Simulation summary

Y4S4TeSe [C2/m] by PBEsol (remark: without LO-TO splitting) → highest phonon wavenumber at q = 0 (without LO–TO splitting) 319 cm⁻¹
Hf2Mn3Ir [R-3m, rhombohedral], biaxially strained by -1% in the (11-20) plane by r²SCAN (remark: not the ground state) → strain perpendicular to the (11-20) plane 0.522 %
Co4Al5Si3 [P-43m, cubic] by r²SCAN → DOS near E_F (about ±0.4 eV) 0.617 states/eV per atom, Voigt–Reuss–Hill shear modulus 58.88 GPa, polycrystalline Young's modulus (Hill) 156.3 GPa, highest phonon frequency at q = 0 for the cell used in the calculation 364.9 cm⁻¹, energy relative to the composition-weighted average of CoSi2 and CoAl2 in their Fm-3m forms -23.29 meV/atom, isotropic Poisson ratio (VRH) 0.327
SnGe2O6 [Ima2, orthorhombic] by HISS → calculated band gap 5.41 eV
Mg2STe [I-42d, tetragonal], 2 GPa by PBEsol → frequency of the lowest Γ-point optical mode (negative values denote imaginary frequencies) 57.15 cm⁻¹, average lattice thermal conductivity at 300 K 4.931 W/(m·K), κ_L perpendicular to c at 300 K 5.017 W/(m·K), c-axis lattice thermal conductivity at 300 K 4.760 W/(m·K), mean κ_lat of the monoisotopic crystal at T = 300 K 5.059 W/(m·K)
HfGe2Si3N8 [R-3m, rhombohedral] by PBEsol → harmonic average of the effective mass of holes over crystal directions 0.496 m_0, Voigt–Reuss–Hill shear modulus 166.4 GPa, polycrystalline Young's modulus (Hill) 406.8 GPa, elastic constant C11 502.3 GPa, elastic constant C12 136.0 GPa
MgRhAgGa [F-43m, cubic] by HSE12s → elastic constant C44 61.01 GPa, isotropic Poisson ratio (VRH) 0.387
Ga5P4Sb [R3m, rhombohedral] by PBEsol → Voigt–Reuss–Hill shear modulus 42.17 GPa, polycrystalline Young's modulus (Hill) 106.2 GPa, elastic constant C11 132.9 GPa, elastic constant C12 46.70 GPa, elastic constant C13 37.29 GPa, elastic constant C33 152.3 GPa
TaVC2 [Pmmn] by TM → volume per atom 10.1 Å³/atom
Cd3Al3Sb2AsSe3 [Cm] by PET-MAD-S 1.6 (machine-learned potential) → Voigt–Reuss–Hill shear modulus 23.60 GPa, polycrystalline Young's modulus (Hill) 61.46 GPa, highest phonon frequency at q = 0 for the cell used in the calculation 337.6 cm⁻¹, energy relative to the composition-weighted average of CdAlAsSe and CdAlSbSe in their R3m forms 1.223 meV/atom, isotropic Poisson ratio (VRH) 0.302, polycrystalline longitudinal sound velocity 4.145 km s⁻¹
L12 NbCo3 [Pm-3m] by HSEsol → DOS near E_F (about ±0.4 eV) 0.410 states/eV per atom
L21 ScCu2Al by LDA → calculated band gap 0.00 eV
Cd4S3Se [I4/mmm, tetragonal], +2% strain applied along the [100] axis by PBEsol → DOS near E_F (about ±0.2 eV) 0.172 states/eV per atom, strain energy E_s 2.525 meV/atom, axial stress under uniaxial loading (tensile positive) 1.936 GPa
Hg6S2TeSe3 [P1] by PET-MAD-S 1.6 (machine-learned potential) → compression modulus 47 GPa
AcSBr [P4/nmm, tetragonal] by r2SCANh → calculated smallest direct gap 4.512 eV
VTaGe4 [C2/m, monoclinic], 5 GPa by LDA → volume per atom 14.5 Å³/atom